First-principles data

α-aluminium oxide, magnesium-hydrogen pair (Mg_Al–H_i), charge +2, spin 1, about C1 symmetry, nucleus: Al with 6 O at 1.83 to 2.01 Å, 1.99 Å from the atom with the most spin / PBEsol on HSE06 geometries (remark: the isotropic part lacks core polarization) / ²⁷Al isotropic hyperfine coupling constant -11.2 MHz / ²⁷Al anisotropic hyperfine constant b (A∥ = a + 2b) -0.33 MHz
wurtzite aluminium nitride in P63mc, oxygen-vacancy pair (O_N–Va_Al), charge 0, spin 1, about Cs symmetry, nucleus: Al with 4 N at 1.82 to 1.92 Å, 3.14 Å from the atom with the most spin, mean of 2 alike / HSE (remark: the isotropic part lacks core polarization) / ²⁷Al isotropic hyperfine coupling constant -4.65 MHz / ²⁷Al anisotropic hyperfine constant b (A∥ = a + 2b) -0.24 MHz